## monoclinic Nb2RhTe6 in C2/m, no. 12
r²SCAN+rVV10 results
Drude plasma frequency: 2.74 eV
r.m.s. Fermi speed: 4.08 ×10⁵ m/s
product of resistivity and mean free path: 27.6 ×10⁻¹⁶ Ω m²
minimum plasma frequency: 1.61 eV
maximum plasma energy ħω_p: 3.89 eV
figure of merit ρλ along the optimal transport axis: 14.2 ×10⁻¹⁶ Ω m²

## tetragonal Bi3CuPd12 in P4/mmm, no. 123
r2SCAN results
Drude plasma frequency: 2.11 eV
r.m.s. Fermi speed: 2.52 ×10⁵ m/s
product of resistivity and mean free path: 34.2 ×10⁻¹⁶ Ω m²
minimum plasma frequency: 1.82 eV
maximum plasma energy ħω_p: 2.24 eV
figure of merit ρλ along the optimal transport axis: 31.2 ×10⁻¹⁶ Ω m²

## La6Ni2Rh in P21/c
r2SCAN results
Drude plasma frequency: 1.82 eV
r.m.s. Fermi speed: 2.06 ×10⁵ m/s
product of resistivity and mean free path: 33.4 ×10⁻¹⁶ Ω m²
minimum plasma frequency: 1.74 eV
maximum plasma energy ħω_p: 1.93 eV
figure of merit ρλ along the optimal transport axis: 29.5 ×10⁻¹⁶ Ω m²

## orthorhombic FeRu4Ta3 in Pmmm, no. 47
r2SCAN results
Drude plasma frequency: 2.81 eV
r.m.s. Fermi speed: 3.20 ×10⁵ m/s
product of resistivity and mean free path: 21.1 ×10⁻¹⁶ Ω m²
minimum plasma frequency: 1.82 eV
maximum plasma energy ħω_p: 3.89 eV
figure of merit ρλ along the optimal transport axis: 11.2 ×10⁻¹⁶ Ω m²